Within HISS, the (010) facet of CaMg3Zn [P21/m] (8.5 Å thick film) is found to have a calculated E_g of 0.00 eV.
Within GAM, the (110) facet of AsPdRu [F-43m] (12.1 Å thick film) is found to have a calculated E_g of 0.00 eV.
The (10-10) facet of InPd2Sr [P63/mmc] (11.9 Å thick film) was studied in HISS, where its calculated E_g equals 0.00 eV.
Within HSE06+D3, a freestanding sheet of Se10Sn3Zr2 [C2/m] (2 ML) is found to have a calculated E_g of 1.30 eV.